DFT results

ErNiO$_{3}$ perovskite in P2$_{1}$/c, no. 14 by r2SCAN+U -> G 92 GPa, Young's modulus (Y) 239 GPa
MgZr6Pb in P-6m2 by r2SCAN -> G 44 GPa, Young's modulus (Y) 114 GPa